Q: What does r2SCAN+rVV10 give for niobium lanthanum germanium gallium oxide glass (Nb0.58La0.18Ge0.13Ga0.11O2.145) (remark: a learned potential made the glass)?
A: The density is 4.666 g/cm³, the Young's modulus is 69.1 GPa, the mean coordination of the cations is 5.59, the mean bond length is 2.072 Å and the formation energy is -2.81 eV/atom.

Q: What does r2SCAN+rVV10 give for Ge-S-Se glass (32 at.% S and 21 at.% Se, balance Ge) (remark: a learned potential made the glass)?
A: The density is 3.990 g/cm³, the Young's modulus is 28.2 GPa, the mean coordination is 2.92, the mean bond length is 2.394 Å and the formation energy is -0.168 eV/atom.

Q: What does r2SCAN give for glassy Fe-B (34 at.% B, balance Fe) (remark: a learned potential made the glass)?
A: The density is 7.085 g/cm³, the mean coordination is 12.0, the mean bond length is 2.388 Å and the formation energy is -0.0525 eV/atom.

Q: What does r2SCAN+rVV10 give for amorphous Sb30Se46Te24 (remark: a learned potential made the glass)?
A: The density is 5.358 g/cm³, the Young's modulus is 19.6 GPa, the mean bond length is 2.692 Å and the formation energy is -0.0938 eV/atom.